Simulation summary

crystal, symmetry, theory, result
triclinic NbAsO₄, "P1̄, no. 2", r2SCAN meta-GGA, modulus of elasticity in shear 38.0 GPa; Young's modulus E 88.6 GPa; Poisson ratio 0.17; D_calc 4.65 g/cm³; modulus of hydrostatic compression 41.4 GPa; A_U 0.90
orthorhombic TiV₁₄Cr, "Cmmm, no. 65", r2SCAN meta-GGA, V–V nearest-neighbor distance 2.52 Å; shortest Ti–V distance 2.60 Å; shortest V–Cr distance 2.60 Å
orthorhombic Ta₅FeRu₆, "Immm, no. 71", r2SCAN meta-GGA, Drude plasma frequency 2.49 eV; rms Fermi velocity ⟨v_F²⟩^(1/2) 2.88 ×10⁵ m/s; ρλ 26.4 ×10⁻¹⁶ Ω m²; plasma frequency along the direction where it is lowest 2.13 eV; highest plasma frequency ω_p in any direction 3.00 eV; product of resistivity and electron mean free path along the most favourable axis 20.0 ×10⁻¹⁶ Ω m²
orthorhombic Ca₃Ir₂Si₃, "Cmcm, no. 63", r2SCAN meta-GGA, average Bader volume per Ca atom 14.0 Å3; average Bader volume per Ir atom 29.4 Å3; average Bader volume per Si atom 21.3 Å3
rhombohedral Ca₄Zn₃, "R3̄m, no. 166", r2SCAN meta-GGA, g(E_F) 0.52 per eV per atom
PtCuZn3, C2/c, r2SCAN meta-GGA, "color coordinate L* 83; CIELAB a* (+ red, − green) 4; CIELAB yellow-blue coordinate b* 9; CIE 1976 a,b chroma 10"
triclinic Pd₄Cu₅Si, "P1̄, no. 2", r2SCAN meta-GGA, imaginary dielectric function ε_2 (interband only) at 3 eV 9.5; imaginary dielectric function ε_2 (interband only) at 5 eV 5.4
monoclinic Ce₃ScHf₂P₆, "C2/m, no. 12", r2SCAN meta-GGA, g(E_F) 0.70 per eV per atom